Q: What does LDA give for In2AsSb (R-3m)?
A: The electronic density of states near the Fermi level (within about 0.2 eV) is 0.508 states/eV per atom and the mean Fermi velocity ⟨v_F⟩ is 8.589 10⁵ m/s.

Task: estimate the rev-vdW-DF2 result for PtHf3S3Se5 (P3m1) (remark: doubtful: the gap is so narrow that the bands may be crossed or inverted).
Answer: calculated E_g^dir 0.923 eV

Task: estimate the r2SCAN-L result for PtSi (platinum monosilicide) (Cmcm).
Answer: electronic density of states near the Fermi level (within about 0.2 eV) 0.317 states/eV per atom and mean Fermi velocity ⟨v_F⟩ 5.339 10⁵ m/s

Task: estimate the PBEsol result for LiRbSe (P-6m2).
Answer: static dielectric constant 8

Task: estimate the SevenNet-0 (machine-learned potential) result for RhIrBaO6 (P312) (under uniaxial strain of -1% in the [0001] direction).
Answer: average volume per atom 15 Å3/atom

Task: estimate the MS0 result for RhNbGe (F-43m) (under uniaxial strain of +1.5% in the [110] direction, other dimensions fixed).
Answer: total energy per atom referenced to zero strain 3.620 meV/atom and uniaxial tensile stress (negative in compression) 4.643 GPa

Q: What does HSE06 give for BaLa (P-3m1)?
A: The calculated electronic band gap is 0.0 eV.

Q: What does HSE06 give for AgTlTe (Pnma) (+0.8% biaxial strain in the (001) plane)?
A: The largest Te–ligand distance in the first coordination shell is 3.110 angstrom and the strain perpendicular to the (001) plane is -1.083 %.

Q: What does BLYP give for SrBiAsO6 (P312)?
A: The direction-averaged optical dielectric constant is 4.511, the mean long-wavelength refractive index is 2.124 and the birefringence (n_e − n_o) is -0.477.

Q: What does PET-OMat-S (machine-learned potential) give for CaSiP2 (I-42d)?
A: The average volume per atom is 22 Å3/atom.

Task: estimate the PBEsol result for Cu3GeS4 (I-42m).
Answer: electronic density of states near the Fermi level (within about 0.2 eV) 0.528 states/eV per atom

Task: estimate the PBE0 result for PbHg2ZnTe3S (Pmm2).
Answer: enthalpy of mixing ΔH_mix from the Pmm2 end members PbHg2ZnTe4 and PbHg2ZnS4 10.99 meV/atom

Q: What does PBEsol give for NiMoTi (I4mm)?
A: The bulk modulus B_0 is 205 GPa.

Q: What does r2SCAN+rVV10 give for SrCoSi (P4/nmm)?
A: The average volume per atom is 23 Å3/atom.

Task: estimate the HSE06 result for YSc3In2N6 (P2/m).
Answer: heat of formation -1.2 eV per atom

Task: estimate the WC result for ScSbO4 (Cmmm).
Answer: heat of formation -2.4 eV per atom